Relaxed structures from a DFT study of Ge on B's site at the B core of the 30° Shockley partial in BAs (F-43m)

They can include metastable forms and reference structures, such as a clean host or a free molecule. Learned potentials proposed many of the starting structures, and made any amorphous part.

The defect in the perfect supercell (As288B287Ge), relaxed in r2SCAN:
576
Lattice="17.5808 -16.5754 0 17.5808 16.5754 0 0 0 13.5337" pbc="T T T"
As 17.582 -14.502 0
B 19.535 -13.814 0.001
As 13.674 -11.736 0
As 19.531 -11.742 0.001
B 21.484 -11.055 0.002
B 15.628 -11.048 0
As 9.767 -8.976 -0.001
As 15.626 -8.977 0
As 21.478 -8.983 0.003
B 11.72 -8.286 0
B 17.578 -8.288 0.001
B 23.43 -8.294 0.006
As 11.72 -6.215 0
As 17.575 -6.216 0.001
As 23.397 -6.218 0.02
B 7.816 -5.525 -0.001
B 13.673 -5.526 0
B 19.526 -5.525 0.002
B 25.338 -5.521 0.036
As 7.815 -3.453 0
As 13.674 -3.454 0
As 19.529 -3.453 0.001
As 25.382 -3.445 0.001
As 31.262 -3.446 0.005
B 3.91 -2.763 -0.001
B 9.768 -2.764 0
B 15.627 -2.765 0.001
B 21.482 -2.761 0.001
B 27.325 -2.71 0.033
As 3.909 -0.691 0
As 9.768 -0.693 0.001
As 15.628 -0.694 0
As 21.484 -0.689 0
As 33.214 -0.685 0
As 27.335 -0.648 0.018
B 0.005 0.002 0
B 5.862 -0.003 0
B 11.722 -0.004 0.001
B 17.58 -0.002 0
B 23.437 0.004 0.001
B 29.303 0.012 0.003
As 5.86 2.068 0.001
As 11.722 2.067 0.001
As 17.582 2.069 0
As 23.439 2.076 0
As 29.302 2.083 0.001
B 7.814 2.757 0.002
B 13.676 2.755 0.001
B 19.534 2.762 0
B 25.391 2.77 0
B 31.257 2.769 0
As 7.811 4.826 0.003
As 13.68 4.824 0.002
As 19.536 4.834 -0.001
As 25.393 4.841 -0.001
B 9.767 5.515 0.003
B 15.631 5.52 0
B 21.488 5.526 -0.001
B 27.347 5.529 -0.001
As 9.763 7.587 0.008
As 15.636 7.591 0.001
As 21.49 7.598 -0.001
B 11.738 8.23 0.027
B 17.587 8.286 -0.001
B 23.442 8.29 -0.001
As 17.592 10.358 0
As 23.444 10.361 -0.001
B 13.734 11.053 0.025
As 19.538 13.122 -0.001
B 15.635 13.816 -0.001
As 11.841 10.273 0.198
B 16.605 -13.812 1.692
As 16.603 -11.74 1.692
As 22.463 -11.744 1.693
B 18.556 -11.051 1.693
B 12.697 -11.047 1.692
As 12.696 -8.976 1.692
As 18.553 -8.98 1.693
As 24.412 -8.983 1.696
B 8.791 -8.286 1.691
B 14.649 -8.287 1.692
B 20.504 -8.289 1.695
As 8.792 -6.215 1.691
As 14.648 -6.216 1.692
As 20.493 -6.217 1.699
As 26.364 -6.222 1.698
B 10.744 -5.525 1.691
B 16.6 -5.526 1.693
B 22.437 -5.523 1.707
B 28.319 -5.522 1.746
As 4.886 -3.453 1.691
As 10.745 -3.454 1.692
As 16.602 -3.455 1.692
As 22.455 -3.45 1.695
As 28.327 -3.445 1.697
B 6.839 -2.763 1.691
B 12.697 -2.764 1.692
B 18.554 -2.763 1.693
B 24.409 -2.757 1.696
B 30.282 -2.756 1.695
As 0.981 -0.689 1.692
As 6.839 -0.693 1.692
As 12.698 -0.694 1.692
As 18.556 -0.691 1.692
As 24.411 -0.683 1.694
As 30.28 -0.684 1.693
B 2.934 0 1.692
B 8.792 -0.004 1.693
B 14.651 -0.005 1.692
B 20.508 0.001 1.692
B 26.359 0.025 1.705
B 32.234 0.003 1.691
As 2.931 2.071 1.692
As 8.791 2.067 1.694
As 14.653 2.066 1.693
As 20.51 2.073 1.691
As 26.365 2.089 1.697
As 32.232 2.075 1.691
B 4.884 2.76 1.693
B 10.745 2.755 1.693
B 16.605 2.759 1.692
B 22.462 2.765 1.691
B 28.323 2.77 1.693
As 10.745 4.825 1.696
As 16.608 4.83 1.692
As 22.465 4.837 1.691
As 28.324 4.84 1.692
B 6.835 5.521 1.694
B 12.706 5.497 1.703
B 18.56 5.524 1.691
B 24.417 5.529 1.691
As 12.714 7.559 1.714
As 18.563 7.596 1.691
As 24.419 7.6 1.691
B 8.786 8.281 1.697
B 14.662 8.28 1.695
B 20.515 8.288 1.691
As 14.692 10.356 1.713
As 20.517 10.36 1.691
B 16.633 11.051 1.7
B 22.469 11.051 1.69
As 16.613 13.124 1.693
B 18.564 13.815 1.691
As 17.582 -14.503 3.383
B 19.535 -13.813 3.384
As 13.673 -11.739 3.383
As 19.533 -11.742 3.384
B 21.486 -11.052 3.385
B 15.626 -11.05 3.384
As 9.767 -8.975 3.383
As 15.625 -8.978 3.384
As 21.483 -8.98 3.385
B 11.72 -8.286 3.383
B 17.577 -8.288 3.385
B 23.437 -8.289 3.386
As 11.72 -6.215 3.383
As 17.573 -6.216 3.386
As 23.432 -6.217 3.387
B 7.816 -5.524 3.382
B 13.672 -5.526 3.384
B 19.523 -5.525 3.388
B 25.387 -5.524 3.386
As 7.816 -3.454 3.383
As 13.673 -3.455 3.384
As 19.529 -3.453 3.385
As 25.391 -3.451 3.383
As 31.26 -3.451 3.385
B 3.911 -2.762 3.383
B 9.768 -2.764 3.384
B 15.626 -2.765 3.384
B 21.482 -2.76 3.386
B 27.343 -2.756 3.384
As 3.91 -0.69 3.383
As 9.768 -0.693 3.384
As 15.628 -0.695 3.383
As 21.483 -0.688 3.385
As 27.345 -0.682 3.384
As 33.211 -0.688 3.383
B 0.003 0.001 3.383
B 5.863 -0.001 3.384
B 11.722 -0.005 3.384
B 17.58 -0.002 3.384
B 23.436 0.004 3.385
B 29.3 0.005 3.383
As 5.861 2.07 3.384
As 11.722 2.066 3.385
As 17.582 2.069 3.383
As 23.438 2.077 3.383
As 29.3 2.077 3.383
B 13.678 2.75 3.387
B 7.815 2.759 3.385
B 19.534 2.762 3.383
B 25.39 2.773 3.386
B 31.255 2.765 3.383
As 7.813 4.831 3.385
As 13.682 4.817 3.39
As 19.537 4.834 3.382
As 25.392 4.843 3.384
B 9.768 5.519 3.385
B 15.633 5.518 3.385
B 21.489 5.526 3.382
B 27.347 5.529 3.383
As 9.767 7.591 3.387
As 15.638 7.59 3.387
As 21.491 7.598 3.382
B 11.722 8.279 3.389
B 17.589 8.286 3.384
B 23.443 8.29 3.382
As 11.726 10.356 3.412
As 17.6 10.358 3.388
As 23.445 10.361 3.382
B 13.682 11.052 3.387
B 19.547 11.051 3.385
As 19.54 13.123 3.383
B 15.632 13.815 3.382
B 16.605 -13.812 5.074
As 16.603 -11.741 5.075
As 22.464 -11.743 5.076
B 18.556 -11.051 5.075
B 12.696 -11.049 5.074
As 12.696 -8.977 5.075
As 18.554 -8.979 5.076
As 24.415 -8.98 5.076
B 8.791 -8.285 5.074
B 14.648 -8.288 5.075
B 20.507 -8.288 5.076
As 8.792 -6.215 5.075
As 14.646 -6.216 5.075
As 20.504 -6.216 5.076
As 26.367 -6.217 5.076
B 10.744 -5.525 5.075
B 16.597 -5.526 5.076
B 22.457 -5.524 5.076
B 28.319 -5.521 5.075
As 4.888 -3.453 5.074
As 10.744 -3.455 5.075
As 16.601 -3.455 5.076
As 22.46 -3.452 5.075
As 28.324 -3.448 5.074
B 6.84 -2.763 5.075
B 12.697 -2.765 5.076
B 18.553 -2.762 5.076
B 24.413 -2.759 5.075
B 30.278 -2.759 5.074
As 0.98 -0.69 5.074
As 6.839 -0.692 5.075
As 12.698 -0.695 5.076
As 18.555 -0.691 5.075
As 24.414 -0.687 5.074
As 30.278 -0.687 5.074
B 2.933 0 5.075
B 8.792 -0.002 5.076
B 14.652 -0.008 5.076
B 20.507 0.002 5.075
B 26.367 0.006 5.074
B 32.233 0.002 5.074
As 2.931 2.072 5.075
As 8.792 2.069 5.076
As 14.655 2.06 5.076
As 20.509 2.073 5.075
As 26.369 2.079 5.074
As 32.232 2.074 5.074
B 4.885 2.761 5.076
B 10.745 2.757 5.076
B 16.606 2.757 5.075
B 22.462 2.766 5.074
B 28.323 2.767 5.074
As 10.746 4.829 5.076
As 16.61 4.829 5.075
As 22.464 4.837 5.074
As 28.324 4.838 5.074
B 6.836 5.523 5.076
B 12.701 5.514 5.076
B 18.562 5.523 5.075
B 24.416 5.532 5.074
As 12.703 7.587 5.075
As 18.565 7.594 5.074
As 24.418 7.602 5.074
B 8.787 8.286 5.076
B 14.656 8.284 5.075
B 20.517 8.288 5.074
As 14.662 10.358 5.074
As 20.524 10.36 5.074
B 16.616 11.051 5.074
B 22.473 11.051 5.074
As 16.61 13.123 5.074
B 18.563 13.814 5.074
As 11.726 10.356 6.737
As 17.582 -14.503 6.766
B 19.535 -13.813 6.766
As 13.673 -11.739 6.766
As 19.533 -11.741 6.767
B 21.486 -11.051 6.767
B 15.626 -11.05 6.766
As 9.767 -8.975 6.766
As 15.625 -8.978 6.766
As 21.483 -8.98 6.767
B 11.72 -8.286 6.766
B 17.577 -8.288 6.767
B 23.437 -8.288 6.766
As 11.719 -6.215 6.767
As 17.573 -6.216 6.765
As 23.432 -6.216 6.765
B 7.816 -5.524 6.767
B 13.672 -5.526 6.768
B 19.523 -5.525 6.764
B 25.387 -5.524 6.765
As 7.816 -3.453 6.767
As 13.673 -3.455 6.768
As 19.529 -3.453 6.766
As 25.391 -3.451 6.766
As 31.26 -3.45 6.762
B 3.911 -2.762 6.766
B 9.768 -2.764 6.767
B 15.626 -2.765 6.768
B 21.482 -2.76 6.765
B 27.344 -2.756 6.763
As 3.91 -0.69 6.766
As 9.768 -0.693 6.767
As 15.628 -0.695 6.768
As 21.483 -0.688 6.765
As 27.345 -0.682 6.763
As 33.211 -0.688 6.765
B 0.003 0.001 6.765
B 5.862 -0.001 6.767
B 11.722 -0.004 6.768
B 17.58 -0.002 6.768
B 23.436 0.004 6.764
B 29.3 0.005 6.764
As 5.861 2.07 6.767
As 11.722 2.066 6.767
As 17.582 2.069 6.767
As 23.439 2.077 6.765
As 29.3 2.077 6.765
B 13.678 2.75 6.765
B 7.815 2.76 6.767
B 19.534 2.762 6.767
B 25.39 2.773 6.762
B 31.255 2.765 6.765
As 7.814 4.831 6.767
As 13.682 4.817 6.761
As 19.537 4.834 6.767
As 25.392 4.843 6.764
B 9.768 5.519 6.767
B 15.633 5.518 6.765
B 21.489 5.526 6.766
B 27.347 5.529 6.765
As 9.767 7.591 6.765
As 15.638 7.59 6.762
As 21.491 7.598 6.766
B 11.722 8.279 6.762
B 17.59 8.286 6.764
B 23.443 8.29 6.766
As 17.6 10.358 6.759
As 23.445 10.361 6.767
B 13.683 11.052 6.761
B 19.548 11.051 6.762
As 19.54 13.123 6.765
B 15.632 13.815 6.764
B 22.438 -5.522 8.445
B 28.32 -5.521 8.404
B 26.36 0.025 8.443
B 12.706 5.497 8.449
As 12.714 7.559 8.436
As 14.693 10.357 8.435
B 16.634 11.052 8.446
B 16.605 -13.812 8.457
As 16.603 -11.74 8.458
As 22.463 -11.743 8.459
B 18.556 -11.051 8.458
B 12.697 -11.047 8.457
As 12.696 -8.976 8.458
As 18.553 -8.98 8.458
As 24.413 -8.983 8.457
B 8.791 -8.286 8.458
B 14.649 -8.287 8.458
B 20.504 -8.289 8.457
As 8.792 -6.215 8.458
As 14.648 -6.216 8.459
As 20.493 -6.217 8.453
As 26.365 -6.221 8.452
B 10.744 -5.525 8.459
B 16.6 -5.526 8.459
As 4.887 -3.453 8.458
As 10.745 -3.454 8.459
As 16.602 -3.455 8.459
As 22.455 -3.45 8.456
As 28.328 -3.444 8.451
B 6.839 -2.763 8.458
B 12.697 -2.765 8.459
B 18.554 -2.763 8.459
B 24.41 -2.757 8.454
B 30.282 -2.756 8.452
As 0.981 -0.689 8.457
As 6.839 -0.692 8.458
As 12.698 -0.694 8.459
As 18.556 -0.691 8.459
As 24.412 -0.683 8.455
As 30.28 -0.683 8.454
B 2.934 0 8.457
B 8.792 -0.004 8.459
B 14.651 -0.005 8.46
B 20.508 0.001 8.458
B 32.234 0.003 8.456
As 2.931 2.071 8.458
As 8.791 2.067 8.459
As 14.653 2.066 8.459
As 20.51 2.073 8.458
As 26.366 2.089 8.451
As 32.233 2.075 8.457
B 4.884 2.76 8.459
B 10.745 2.755 8.459
B 16.606 2.759 8.459
B 22.463 2.765 8.457
B 28.323 2.77 8.455
As 10.746 4.825 8.456
As 16.608 4.831 8.458
As 22.465 4.837 8.458
As 28.324 4.84 8.457
B 6.836 5.521 8.459
B 18.56 5.524 8.458
B 24.417 5.529 8.457
As 18.563 7.596 8.457
As 24.419 7.6 8.458
B 8.786 8.282 8.455
B 14.662 8.28 8.454
B 20.515 8.288 8.457
As 20.517 10.36 8.457
B 22.469 11.051 8.458
As 16.613 13.124 8.454
B 18.564 13.815 8.456
As 11.842 10.275 9.95
As 17.582 -14.502 10.149
B 19.535 -13.814 10.15
As 13.674 -11.736 10.149
As 19.531 -11.743 10.15
B 15.628 -11.048 10.15
As 9.767 -8.976 10.15
As 21.478 -8.983 10.149
B 11.72 -8.286 10.15
B 23.43 -8.294 10.147
As 23.397 -6.218 10.132
B 7.816 -5.525 10.15
B 19.526 -5.525 10.15
B 25.339 -5.521 10.116
As 25.383 -3.444 10.149
As 31.263 -3.446 10.141
B 3.91 -2.763 10.149
B 21.482 -2.76 10.149
B 27.326 -2.711 10.115
As 3.908 -0.691 10.15
As 21.484 -0.689 10.15
As 33.214 -0.685 10.147
As 27.335 -0.648 10.13
B 0.005 0.002 10.148
B 23.437 0.004 10.148
B 29.303 0.013 10.144
As 23.439 2.076 10.149
As 29.302 2.083 10.147
B 25.391 2.77 10.148
B 31.257 2.769 10.148
As 13.679 4.825 10.149
As 19.536 4.834 10.15
As 25.393 4.841 10.149
B 21.488 5.526 10.149
B 27.347 5.529 10.149
As 9.764 7.587 10.144
As 15.636 7.591 10.148
As 21.49 7.598 10.149
B 11.739 8.231 10.124
B 17.587 8.286 10.149
B 23.442 8.29 10.149
As 17.592 10.358 10.148
As 23.444 10.361 10.15
B 13.735 11.053 10.122
B 19.542 11.051 10.149
As 19.539 13.123 10.149
B 15.636 13.816 10.147
B 21.484 -11.055 10.15
As 15.626 -8.977 10.15
B 17.578 -8.288 10.15
As 11.72 -6.215 10.15
As 17.575 -6.216 10.151
B 13.673 -5.526 10.151
As 7.815 -3.454 10.15
As 13.673 -3.455 10.151
As 19.53 -3.453 10.15
B 9.768 -2.764 10.151
B 15.627 -2.765 10.151
As 9.768 -0.693 10.151
As 15.628 -0.694 10.151
B 5.862 -0.002 10.15
B 11.721 -0.004 10.151
B 17.58 -0.002 10.151
As 5.86 2.068 10.15
As 11.722 2.067 10.151
As 17.582 2.07 10.15
B 7.814 2.757 10.15
B 13.676 2.755 10.151
B 19.534 2.762 10.15
As 7.811 4.827 10.15
B 9.767 5.516 10.15
B 15.631 5.52 10.15
B 16.61 -13.805 11.841
As 22.454 -11.755 11.843
As 16.606 -11.736 11.842
B 12.697 -11.048 11.841
B 18.558 -11.049 11.842
As 12.697 -8.976 11.842
As 18.555 -8.978 11.843
As 24.387 -9.014 11.843
B 8.791 -8.286 11.841
B 14.65 -8.287 11.842
B 20.507 -8.288 11.843
As 26.133 -6.299 11.844
As 8.792 -6.215 11.842
As 14.648 -6.216 11.842
As 20.499 -6.216 11.843
B 10.744 -5.525 11.842
B 16.601 -5.526 11.843
B 22.449 -5.522 11.843
Ge 28.323 -5.523 11.841
As 4.886 -3.453 11.841
As 10.745 -3.454 11.842
As 16.602 -3.455 11.843
As 22.455 -3.45 11.842
As 28.324 -3.2 11.84
B 6.839 -2.763 11.842
B 12.697 -2.765 11.842
B 18.555 -2.763 11.842
B 24.408 -2.755 11.841
B 30.32 -2.712 11.84
As 0.979 -0.691 11.841
As 6.838 -0.692 11.842
As 12.698 -0.694 11.843
As 18.556 -0.691 11.842
As 24.412 -0.683 11.841
As 30.301 -0.649 11.84
B 2.931 -0.003 11.842
B 8.792 -0.003 11.842
B 14.652 -0.005 11.843
B 20.509 0.001 11.842
B 26.363 0.014 11.841
B 32.251 0.022 11.84
As 2.928 2.067 11.842
As 8.791 2.068 11.843
As 14.653 2.066 11.843
As 20.51 2.073 11.842
As 26.367 2.084 11.841
As 32.24 2.087 11.841
B 4.88 2.753 11.842
B 10.745 2.757 11.843
B 16.605 2.759 11.842
B 22.463 2.765 11.841
B 28.324 2.768 11.841
As 10.745 4.829 11.843
As 16.607 4.831 11.842
As 22.464 4.837 11.841
As 28.324 4.839 11.841
B 6.823 5.499 11.843
B 12.701 5.515 11.843
B 18.56 5.524 11.841
B 24.417 5.529 11.841
As 12.709 7.586 11.842
As 18.562 7.596 11.841
As 24.418 7.6 11.841
B 8.757 8.232 11.843
B 14.66 8.281 11.842
B 20.515 8.288 11.841
As 14.665 10.353 11.841
As 20.517 10.36 11.841
B 16.615 11.05 11.841
B 22.469 11.051 11.841
As 16.608 13.122 11.84
B 18.562 13.813 11.841
B 19.542 11.051 13.532
